DFT (PBEsol) run on Al6GaN3P4 (R3m), neutral Ga_Al (site 5 of 6), 42-atom cell, from the pure elements (remark: doubtful: the cell isn't fully relaxed) finished: formation energy = 0.33 eV